DFT results

crystal & system & method & remark & C_Q(⁷¹Ga) [MHz] \\
\hline
amorphous In-Ga oxide (In:Ga = 1:2) & Ga atom (bonded to 4 O at 1.84 to 1.89 Å) (the higher in coupling of 2 such), defect-free, quenched sample 4 & LAK on r²SCAN geometries & such values missed their lab check; a learned potential made the glass & 22.8 \\
amorphous In-Ga oxide (In:Ga = 1:5) & Ga atom (bonded to 4 O at 1.84 to 1.89 Å) (the 3rd highest in coupling of 3 such), defect-free, quenched sample 3 & LAK on r²SCAN geometries & such values missed their lab check; a learned potential made the glass; the sign means little, as η is near 1 & -16.0 \\
amorphous Ga-Zn-O with Ga:Zn = 5:1 & Ga atom (bonded to 5 O at 1.83 to 2.05 Å) (the lower in coupling of 2 such), quenched structure 8, no defects & LAK on r²SCAN geometries & such values missed their lab check; a learned potential made the glass & -20.0 \\